Task: estimate the PBEsol result for Ga2AlP2Sb (space group Cm).
Answer: shear modulus (Hill average) 42.09 GPa, Young's modulus (Hill average) 105.8 GPa, Poisson's ratio (Hill average) 0.257, Vickers hardness (empirical estimate) 6.356 GPa and longitudinal speed of sound in a polycrystal 5.491 km/s

Task: estimate the LDA result for the (11-20) surface of Ba2TlPCl2 (space group P-6m2) (8.9 Å film).
Answer: electron affinity 2.73 eV